Simulation summary

| Crystal | Case | Functional | Remark | Result |
|---|---|---|---|---|
| free-standing (010) slab of nonpolar orthorhombic (Pbcn) ZrO2 with 2 cation layers | indexed on a 5.0 × 5.6 × 5.2 Å cell, bare | PBEsol on r²SCAN+rVV10 geometries | not checked against measurements | bulk energy of the parent phase with respect to monoclinic P21/c bulk 159.5 meV per cation |
| a free-standing (011) film of 8 cation layers cut from polar orthorhombic (Pca21) HfO2 | polar axis c, with 3 × (O added as a peroxide) on each face per 37 Å² cell | LDA on r²SCAN+rVV10 geometries | not checked against measurements | bulk energy of the parent phase with respect to monoclinic P21/c bulk 48.6 meV per cation; E_vac(P+ face) − E_vac(P− face) -1.10 eV |
| a free-standing (001) film of 6 cation layers cut from polar orthorhombic (Pca21) Hf0.5Zr0.5O2 | polar axis c, Hf and Zr in alternate planes, 1×2 cell, with 1 × (O²⁻ added on the positive face and O²⁻ taken off on the negative face) per 53 Å² cell | r²SCAN+rVV10 | not checked against measurements | bulk energy of the parent phase with respect to monoclinic P21/c bulk 39.3 meV per cation |